ZrSn3Se8, sheet / r²SCAN / ionization potential 6.06 eV
ordered GeSe₀.₅Te₀.₅, two-dimensional structure / DFT-LDA (remark: doubtful) / ionization potential 4.33 eV